{"compound": "griceite (lithium fluoride)", "method": "r2SCAN+rVV10", "shear modulus of elasticity [GPa]": 60, "modulus of elasticity in tension [GPa]": 145, "experiment": "shear modulus = 45 GPa, Young's modulus = 113 GPa (polycrystal, 298 K)"}
{"compound": "TaNbS4", "space_group": "Pm", "method": "r2SCAN+rVV10", "shear modulus of elasticity [GPa]": 32, "modulus of elasticity in tension [GPa]": 80}
{"compound": "tetragonal Cd1 Fe1 Pt4", "space_group": "P4/mmm", "method": "r2SCAN", "shear modulus of elasticity [GPa]": 61, "modulus of elasticity in tension [GPa]": 166}
{"compound": "rhombohedral ordered Sr₀.₅Ca₀.₅S", "space_group": "R3̄m", "method": "r2SCAN", "shear modulus of elasticity [GPa]": 38, "modulus of elasticity in tension [GPa]": 94}
{"compound": "orthorhombic Al1 Co2 Ho2", "space_group": "Immm", "method": "r2SCAN", "shear modulus of elasticity [GPa]": 33, "modulus of elasticity in tension [GPa]": 88}
{"compound": "tetragonal Co2 Nd2 O12 Si3 Sr1", "space_group": "I4₁/acd", "method": "r2SCAN+U", "shear modulus of elasticity [GPa]": 75, "modulus of elasticity in tension [GPa]": 193}
{"compound": "tetragonal Nb1 Pd1 Te4", "space_group": "P4/mcc", "method": "r2SCAN+rVV10", "shear modulus of elasticity [GPa]": 19, "modulus of elasticity in tension [GPa]": 53}
{"compound": "tetragonal Co5 Mn2 Si12", "space_group": "P4/mmm", "method": "r2SCAN", "shear modulus of elasticity [GPa]": 118, "modulus of elasticity in tension [GPa]": 298}
{"compound": "orthorhombic Al1 Sb3 Ti5", "space_group": "Pnma", "method": "r2SCAN", "shear modulus of elasticity [GPa]": 53, "modulus of elasticity in tension [GPa]": 136}
{"compound": "tetragonal Ag1 Ga2 Zr7", "space_group": "P4/mmm", "method": "PBEsol", "shear modulus of elasticity [GPa]": 51, "modulus of elasticity in tension [GPa]": 133}
{"compound": "monoclinic Nb3 O7", "space_group": "C2/m", "method": "r2SCAN", "shear modulus of elasticity [GPa]": 65, "modulus of elasticity in tension [GPa]": 173}
{"compound": "tetragonal Ga1 Sb1 Se2 Zr2", "space_group": "P4̄m2", "method": "r2SCAN", "shear modulus of elasticity [GPa]": 68, "modulus of elasticity in tension [GPa]": 168}
{"compound": "B3 calcium telluride", "method": "r2SCAN", "shear modulus of elasticity [GPa]": 4.2, "modulus of elasticity in tension [GPa]": 12}
{"compound": "NaPt2Al", "space_group": "Cmcm", "method": "r2SCAN+rVV10", "shear modulus of elasticity [GPa]": 34, "modulus of elasticity in tension [GPa]": 93}
{"compound": "rhombohedral C1 Pt1 Re2", "space_group": "R3̄m", "method": "r2SCAN", "shear modulus of elasticity [GPa]": 133, "modulus of elasticity in tension [GPa]": 354}
{"compound": "monoclinic Bi1 O7 V1 W1", "space_group": "P2₁", "method": "r2SCAN+rVV10", "shear modulus of elasticity [GPa]": 51, "modulus of elasticity in tension [GPa]": 119}